Simulation summary

clean Si-Co-Si trilayer-terminated CoSi2(111), surface Si atom (bonded to 3 Co and 2 Si, and to Cl of the adsorbate; level with the adsorbate-free surface's top heavy atom; one of 2 alike) beside intact adsorbed MoCl5, coverage 0.91 per nm²; RPBE ΔSCF on r²SCAN+rVV10 geometries (remark: its lab check passed, but had no case like this; at best metastable, as a reacted form is lower); Si 2p3/2 BE (vs. EF, one-point calibration to experiment) 99.24 eV; Si 2p3/2 chemical shift referenced to the substrate's own Si 2p3/2 line -0.25 eV
amorphous Al2O3 with a surface OH density of 7.2 nm⁻², Si atom (in a molecule with no bond to the surface; bonded to 3 H and N) of intact adsorbed SiH3(NiPr2), coverage 0.90 per nm²; r²SCAN ΔSCF on r²SCAN+rVV10 geometries (remark: its lab check passed, but had no case like this; one small patch, and a learned potential made the glass; the surface is metastable, as it has a lower form); Si 2p3/2 BE (vs. E_vac of the adsorbate-free surface, one-point calibration to experiment) 106.16 eV
hydroxylated rutile-phase SnO2(110) with 4.7 on-top OH and 4.7 bridging OH per square nanometre, Si atom (in Cl5Si2; bonded to 3 Cl and Si) of the adsorbed product of the step O-H* + Si2Cl6 → O-Si(SiCl3)Cl2* + HCl (SiCl3 = trichlorosilyl), coverage 0.78 per nm²; HSE06 ΔSCF on r²SCAN+rVV10 geometries (remark: its lab check passed, but had no case like this; the product may have lower forms); Si 2p3/2 BE (vs. E_vac of the adsorbate-free surface, one-point calibration to experiment) 108.09 eV
HfO2(-111) (monoclinic, hydroxylated, 2.3 terminal OH nm⁻² + 2.3 bridging OH nm⁻²), Si atom (in C2H6ClSi; bonded to 2 C and Cl, and to O of the surface) of reacted SiMe2Cl2 (split into C2H6ClSi (on Hf and O) and Cl (on Hf)), coverage 0.76 per nm²; r²SCAN ΔSCF on r²SCAN+rVV10 geometries (remark: its lab check passed, but had no case like this; other products may be lower); Si 2p3/2 BE (vs. E_vac of the adsorbate-free surface, one-point calibration to experiment) 106.63 eV
Si0.5Ge0.5(100)-(2×1) with the dangling bond of every dimer atom saturated by one H, surface Si atom (bonded to 3 Ge, and to Mg of the adsorbate; 0.1 Å above the adsorbate-free surface's top heavy atom) beside the adsorbed product of the step Si-H* + MgCp2 → Si-Mg(C5H5)* + CpH, coverage 0.82 per nm²; HSE06 ΔSCF on r²SCAN+rVV10 geometries (remark: its lab check passed, but had no case like this; one random arrangement of the alloy; the product may have lower forms); Si 2p3/2 BE (vs. E_vac of the adsorbate-free surface, one-point calibration to experiment) 103.71 eV; Si 2p3/2 chemical shift referenced to the substrate's own Si 2p3/2 line -0.29 eV
bare TiSi2 (001) substrate (C54 phase), surface Si atom (bonded to 2 Si and 4 Ti, and to Si of the adsorbate; 0.1 Å below the adsorbate-free surface's top heavy atom; one of 2 alike) beside reacted SiCl2 (split into Si (on Si and Ti) and 2 × Cl (on Ti)), coverage 0.64 per nm²; PBEsol ΔSCF on r²SCAN+rVV10 geometries (remark: its lab check passed, but had no case like this; the thin slab distorts; the surface is metastable, as it has a lower form; other products may be lower); Si 2p3/2 BE (vs. EF, one-point calibration to experiment) 99.24 eV; Si 2p3/2 chemical shift referenced to the substrate's own Si 2p3/2 line 0.08 eV
clean InP(110) slab, Si atom (in Cl3Si; bonded to 3 Cl, and to P of the surface) of the adsorbed product of the step Si2Cl6 → SiCl3* + SiCl3* (SiCl3 = trichlorosilyl), coverage 0.68 per nm²; HSE06 ΔSCF on r²SCAN+rVV10 geometries (remark: its lab check passed, but had no case like this; the product may have lower forms); Si 2p3/2 BE (vs. E_vac of the adsorbate-free surface, one-point calibration to experiment) 108.01 eV
hydroxylated α-cristobalite SiO2(101) (single silanols, 4.9 OH/nm²), Si atom (in C5H14OSbSeSi; bonded to 3 C and Se) of the adsorbed product of the step O-Sb(OEt)2* + Se(SiMe3)2 → O-Sb(OEt)(Se(SiMe3))* + SiMe3(OEt) (earlier: Sb(OEt)3 binds at O-H and loses OEt as EtOH), coverage 0.61 per nm²; r²SCAN ΔSCF on r²SCAN+rVV10 geometries (remark: its lab check passed, but had no case like this; the product may have lower forms; less sure, as electrons probably drifted into a level that the hole pulls down); Si 2p3/2 BE (vs. E_vac of the adsorbate-free surface, one-point calibration to experiment) 106.05 eV; Si 2p3/2 chemical shift referenced to the substrate's own Si 2p3/2 line -2.59 eV; final-state component of the Si 2p3/2 CLS (referenced to the substrate line) -0.79 eV
bare (010) surface of NiSi (space group Pnma, b < a and b < c), surface Si atom (bonded to 4 Ni and Si, and to Zn of the adsorbate; 0.1 Å below the adsorbate-free surface's top heavy atom) beside intact adsorbed ZnEt2, coverage 0.44 per nm²; RPBE ΔSCF on r²SCAN+rVV10 geometries (remark: its lab check passed, but had no case like this; the thin slab distorts; the surface is metastable, as it has a lower form; at best metastable, as a reacted form is lower); Si 2p3/2 BE (vs. EF, one-point calibration to experiment) 99.37 eV; Si 2p3/2 chemical shift referenced to the substrate's own Si 2p3/2 line -0.30 eV
bare Pd(111), Si atom (in C3H9Si; bonded to 3 C, and to Pd of the surface) of reacted SiHMe3 (split into C3H9Si (on Pd) and H (on Pd)), coverage 0.95 per nm²; r²SCAN ΔSCF on r²SCAN+rVV10 geometries (remark: its lab check passed, but had no case like this; other products may be lower); Si 2p3/2 BE (vs. EF, one-point calibration to experiment) 99.14 eV
amorphous InGaZnO4 with 6.9 OH per nm², Si atom (in Cl2Si; bonded to 2 Cl, and to 2 O of the surface) of the adsorbed product of the step O-H* + O-SiCl3* → (O)2SiCl2* + HCl (earlier: SiCl4 binds at O-H and loses Cl as HCl), coverage 0.86 per nm²; r²SCAN ΔSCF on r²SCAN+rVV10 geometries (remark: its lab check passed, but had no case like this; one small patch, and a learned potential made the glass; the surface is metastable, as it has a lower form; the product may have lower forms); Si 2p3/2 BE (vs. E_vac of the adsorbate-free surface, one-point calibration to experiment) 107.44 eV
pristine copper (100) substrate, Si atom (in H8NSi3; bonded to 3 H and N, and to Cu of the surface) of reacted trisilylamine (split into H8NSi3 (on Cu) and H (on Cu)), coverage 0.99 per nm²; r²SCAN ΔSCF on r²SCAN+rVV10 geometries (remark: its lab check passed, but had no case like this; other products may be lower); Si 2p3/2 BE (vs. EF, one-point calibration to experiment) 101.11 eV
bare wurtzite ZnO(10-10), Si atom (in C4H12NSi; bonded to 2 H and N, and to O of the surface) of the adsorbed product of the step SiH2(NEt2)2 → SiH2(NEt2)* + NEt2*, coverage 0.75 per nm²; PBEsol ΔSCF on r²SCAN+rVV10 geometries (remark: its lab check passed, but had no case like this; the product may have lower forms); Si 2p3/2 BE (vs. E_vac of the adsorbate-free surface, one-point calibration to experiment) 106.78 eV
hydroxylated hexagonal La2O3(0001) (10.0 OH/nm²), Si atom (in Cl3Si; bonded to 3 Cl, and to O of the surface) of reacted SiCl4 (split into Cl3Si (on O) and Cl (on La)), coverage 0.83 per nm²; HSE06 ΔSCF on r²SCAN+rVV10 geometries (remark: its lab check passed, but had no case like this; one of several forms of this termination; the surface is metastable, as it has a lower form; other products may be lower; a little less sure, as it converged slowly); Si 2p3/2 BE (vs. E_vac of the adsorbate-free surface, one-point calibration to experiment) 106.78 eV
clean monoclinic ZrO2(-111) slab, Si atom (in C3H9OSi; bonded to O and 3 C) of reacted SiMe3(OH) (split into C3H9OSi (on Zr) and H (on O)), coverage 0.75 per nm²; PBEsol ΔSCF on r²SCAN+rVV10 geometries (remark: its lab check passed, but had no case like this; other products may be lower); Si 2p3/2 BE (vs. E_vac of the adsorbate-free surface, one-point calibration to experiment) 105.39 eV
clean (0001) surface of β-Si3N4, surface Si atom (bonded to 3 N, and to I of the adsorbate; 0.4 Å below the adsorbate-free surface's top heavy atom; one of 2 alike) beside intact adsorbed SiH2I2, coverage 0.67 per nm²; r²SCAN ΔSCF on r²SCAN+rVV10 geometries (remark: its lab check passed, but had no case like this; the surface is metastable, as it has a lower form; at best metastable, as a reacted form is lower); Si 2p3/2 BE (vs. E_vac of the adsorbate-free surface, one-point calibration to experiment) 106.89 eV; Si 2p3/2 chemical shift referenced to the substrate's own Si 2p3/2 line 0.08 eV; Si 2p3/2 BE shift from the substrate line (initial-state part only) 0.29 eV; final-state component of the Si 2p3/2 CLS (referenced to the substrate line) -0.21 eV